DFT results

[PET-OMat-S (machine-learned potential)] Co6AgNi (P-6m2): GH = 73.34 GPa, modulus of elasticity (Hill average) = 192.3 GPa, C11 = 262.0 GPa, C12 = 131.9 GPa, C13 = 103.2 GPa, C33 = 329.9 GPa
[GGA-PBE] Tl2Pb2CuO6 (I4/mmm), at 2.5 GPa: V/N = 15.1 Å³/atom
[GGA-PBEsol] PdTiSi2 (Pmn21): N(E) within ~0.2 eV of EF = 0.454 states/eV per atom
[GFN1-xTB (tight binding)] NbW3S7Se (Pm), -1.5% axial strain in the [010] direction: N(E) within ~0.4 eV of EF = 0.324 states/eV per atom, energy difference ΔE with respect to the unstrained lattice = 1.943 meV atom⁻¹, uniaxial normal stress (compression negative) = -2.639 GPa
[revPBE] Ga3PAs2 (P3m1), P3m1 order with 17% unlike pairs: theoretical E_gap = 0.39 eV
[MACE-MPA-0 (machine-learned potential)] FeCo2Ni4Cu (Pmm2): V/N = 11.2 Å³/atom
[r²SCAN] VFe2Al (Fm-3m): lowest zone-center optical phonon frequency (negative if imaginary) = 252.0 cm-1
[PBE+D3(BJ)] Ta2Pt3SSe9 (P3m1): crystal density = 9.026 g/cm3, nearest-neighbor distance averaged over all atoms = 2.536 Å, unit-cell parameter a = 3.631 Å, lattice constant c = 27.23 Å, mean Ta-site bond distance (CN = 6) = 2.603 Å